Task: estimate the r2SCAN+rVV10 result for the reaction Si-O + H2O → Si-OH + H-O of one molecule with one Si-O bond in low-density amorphous form of SiO2 (single typical site, bond length 1.63 Å, target Si coordination: 4 O, leaving O coordination: 2 Si, bond angle at O: 127°, molecule alongside but not yet reacted) (remark: the glass is a bond-switching model).
Answer: distance from the attacked Si to the leaving O 1.63 Å, distance from the attacked Si to the molecule's O 4.31 Å, distance from the molecule's O to the transferred H 0.97 Å and distance from the leaving O to the transferred H 2.32 Å

Q: What does r2SCAN+rVV10 give for the reaction Si-O + H2 → Si-H + H-O of one molecule with one Si-O bond in amorphous SiOCN network in which 11% of the atoms are hydrogen (simulation cell Si40O40N18C10H14) (unreacted molecule next to one representative bond, d(Si–O) = 1.62 Å, ∠Si–O–Si = 120°, attacked Si bound to 3 O + 1 N, leaving O to 2 Si) (remark: the glass is a bond-switching model)?
A: The distance from the attacked Si to the leaving O is 1.62 Å, the distance from the attacked Si to the molecule's attacking H is 4.14 Å, the distance from the molecule's attacking H to the transferred H is 0.75 Å and the distance from the leaving O to the transferred H is 3.54 Å.